Simulation summary

Crystal	Space group	Case	Theory	Remark	Highest power factor normalised by the relaxation time at 300 K [×10¹⁰ W/(m K² s)]	Highest power factor normalised by the relaxation time at 600 K [×10¹⁰ W/(m K² s)]	Highest power factor normalised by the relaxation time at 900 K [×10¹⁰ W/(m K² s)]
RbC4N5	P21/c, #14	electrons	HSE06 with spin–orbit coupling	The electrons are so heavy that they may hop rather than move in bands, which the calculation assumes	4.6	4.6	4.3
BaAg2TiS4	I222, #23	holes	HSE06 with spin–orbit coupling	-	2.6	7.0	12